Simulation summary

Crystal & Space group & Theory & Result \\
\hline
LaMo$_2$Ge$_2$C & P4/mmm, No. 123 & r²SCAN & electrons per atom (filled shells, La 5d) 2.1; electrons per atom (filled shells, La 4f) 0.2; band centre from the Fermi level (filled shells, La 4f) -1.60 eV; electrons per atom (filled shells, Mo 4d) 5.2; band centre from the Fermi level (filled shells, Mo 4d) -2.84 eV; electrons per atom (filled shells, Ge 4s) 1.3 \\
CsLiWO$_4$ & Cc, No. 9 & r²SCAN & electrons per atom (filled shells, Cs 5p) 6.0; band centre from the valence band top (filled shells, Cs 5p) -5.83 eV; electrons per atom (filled shells, W 5d) 3.2; band centre from the valence band top (filled shells, W 5d) -3.01 eV; electrons per atom (filled shells, O 2p) 4.9; band centre from the valence band top (filled shells, O 2p) -1.50 eV \\
ordered In$_{0.5}$Ga$_{0.5}$Br$_2$ & P2/c, No. 13 & r²SCAN+rVV10 & electrons per atom (filled shells, Br 4p) 5.3; band centre from the valence band top (filled shells, Br 4p) -2.24 eV \\
YPt3Ga4 & P4/mmm & r²SCAN & electrons per atom (filled shells, Y 4d) 1.8; band centre from the Fermi level (filled shells, Y 4d) -2.75 eV; electrons per atom (filled shells, Pt 5d) 9.0; band centre from the Fermi level (filled shells, Pt 5d) -3.86 eV; electrons per atom (filled shells, Ga 4s) 1.1; band centre from the Fermi level (filled shells, Ga 4s) -7.05 eV \\
Rb2Pt3US6 (rubidium platinum uranium sulfide) & Fmmm & r²SCAN & electrons per atom (filled shells, Rb 4p) 6.0; band centre from the valence band top (filled shells, Rb 4p) -11.41 eV; electrons per atom (filled shells, Pt 5d) 8.6; band centre from the valence band top (filled shells, Pt 5d) -3.29 eV; electrons per atom (filled shells, U 6d) 2.5; electrons per atom (filled shells, U 5f) 2.8 \\
Mg2SbSe & R-3m & r²SCAN & electrons per atom (filled shells, Sb 5s) 1.9; band centre from the Fermi level (filled shells, Sb 5s) -9.25 eV; electrons per atom (filled shells, Sb 5p) 4.3; band centre from the Fermi level (filled shells, Sb 5p) -2.40 eV; electrons per atom (filled shells, Se 4p) 5.4; band centre from the Fermi level (filled shells, Se 4p) -3.89 eV \\
NbP$_3$O$_9$ & Cc, No. 9 & r²SCAN & electrons per atom (filled shells, Nb 4d) 3.1; band centre from the valence band top (filled shells, Nb 4d) -3.29 eV; electrons per atom (filled shells, P 3p) 0.8; band centre from the valence band top (filled shells, P 3p) -8.49 eV; electrons per atom (filled shells, O 2p) 4.6; band centre from the valence band top (filled shells, O 2p) -6.77 eV \\
CsCa(CO3)2 & C2/c & r²SCAN & electrons per atom (filled shells, Cs 5p) 6.0; band centre from the Fermi level (filled shells, Cs 5p) -6.41 eV; electrons per atom (filled shells, C 2p) 1.3; band centre from the Fermi level (filled shells, C 2p) -6.04 eV; electrons per atom (filled shells, O 2p) 4.8; band centre from the Fermi level (filled shells, O 2p) -3.26 eV \\
Sr$_2$Rh$_3$AuSn$_4$ & P$\bar{4}$m2, No. 115 & r²SCAN & electrons per atom (filled shells, Rh 4d) 8.6; band centre from the Fermi level (filled shells, Rh 4d) -2.19 eV; electrons per atom (filled shells, Au 5d) 9.7; band centre from the Fermi level (filled shells, Au 5d) -5.21 eV; electrons per atom (filled shells, Sn 5s) 1.5; band centre from the Fermi level (filled shells, Sn 5s) -7.73 eV \\
Ta$_4$CP$_2$ & P$\bar{6}$2m, No. 189 & r²SCAN & electrons per atom (filled shells, Ta 5d) 4.1; band centre from the Fermi level (filled shells, Ta 5d) -3.66 eV; electrons per atom (filled shells, C 2p) 3.3; band centre from the Fermi level (filled shells, C 2p) -5.24 eV; electrons per atom (filled shells, P 3p) 3.6; band centre from the Fermi level (filled shells, P 3p) -5.29 eV \\
La$_4$TcCl$_5$ & C2/m, No. 12 & r²SCAN+rVV10 & electrons per atom (filled shells, Cl 3p) 5.4; band centre from the Fermi level (filled shells, Cl 3p) -6.00 eV \\
MgPd2Sn & Fm-3m & r²SCAN & electrons per atom (filled shells, Pd 4d) 9.5; band centre from the Fermi level (filled shells, Pd 4d) -3.41 eV; electrons per atom (filled shells, Sn 5s) 1.4; band centre from the Fermi level (filled shells, Sn 5s) -8.31 eV; electrons per atom (filled shells, Sn 5p) 3.2; band centre from the Fermi level (filled shells, Sn 5p) -3.70 eV \\